Calculated properties

| formula | symmetry | system | theory | remark | result |
|---|---|---|---|---|---|
| zinc-blende GaAs | F-43m | vacancy of Ga, charge 0, spin 3/2, about C3v symmetry, nucleus: Ga with 4 As at 2.45 to 2.47 Å, 2.46 Å from the atom with the most spin, mean of 3 alike | HSE06 hybrid DFT | the isotropic part lacks core polarization | A$_{iso}$(⁶⁹Ga) -13.6 MHz; dipolar hyperfine coupling T(⁶⁹Ga) (A∥ = A$_{iso}$ + 2T) 2.14 MHz |
| wurtzite aluminum nitride | - | substitutional Zr impurity at the Al site (Zr$_{\mathrm{Al}}$), neutral, 1 unpaired electron, 1e20 defects/cm³, averaged over directions | r2SCAN + T-matrix and Boltzmann transport | this method missed its lab check; leaves out scattering by the defect's spin or reorientation; the change in the bonds probably reaches beyond the atoms calculated; the force constants are rough | lattice contribution to thermal conductivity at 300 K including boundary scattering with L$_b$ = 20 nm 26.8 W m-1 K-1; lattice contribution to thermal conductivity at 300 K including boundary scattering with L$_b$ = 100 nm 50.6 W m-1 K-1; lattice contribution to thermal conductivity at 300 K including boundary scattering with L$_b$ = 1000 nm 69.6 W m-1 K-1 |
| diamond cubic Si | Fd-3m | As on Si's site next to interstitial N, charge +1, spin 1/2, about C1 symmetry, nucleus: Si with 1 N at 1.74 Å, 2 Si at 2.33 to 2.46 Å and 1 As at 2.40 Å, 2.98 Å from the atom with the most spin | DD-PBE0 on HSE06 geometries | this charge is never the stable one | ∫(ρ↑ − ρ↓) dV over the atom's Voronoi cell 0.017 electrons |
| initially bare a-InGaZnO$_4$ after replacement of 1.7 O/nm² with F (2 F per O replaced) | - | 1.16 nm² cell | r2SCAN+rVV10 | one patch of a glass that a learned potential made | mean net atomic charge (Bader) of added F with 1 Ga neighbours -0.73 e; d_F-Ga (avg.), added F bound to 1 Ga 1.741 angstrom |